Simulation summary

Mg on the Ga site (MgGa) in ordered In0.125Ga0.875N (Cm) (crystallographic site 2a located at 0.09, 0, 0.67) was studied in r²SCAN with HSE06 band edges (remark: further charges may be stable), where its transition level above valence band (0/-1) equals 0.20 eV and its transition level below conduction band (0/-1) equals 2.50 eV.